{"compound": "β-quartz silica", "method": "r2SCAN", "energy relative to the P6422 structure [meV/atom]": 0.00}